Calculated properties

N at the coincidence interface of Cu(111) with N-terminated wurtzite AlN(000-1), 1 solute per 0.72 nm², 13:9 surface unit cell match, twist angle 13.9°, AlN strain -2.2% and -2.2%; r²SCAN (remark: not checked against measurements; an idealized interface, with no sites tried inside the AlN; the cell's two interfaces act on each other across the thin layer; the fracture surfaces are metastable; the conductor would break within itself first; includes a transfer of charge that parted faces wouldn't have); E<sub>FS</sub>^seg, bulk Cu interstitial site to AlN fracture surface (negative if bound): -1.92 eV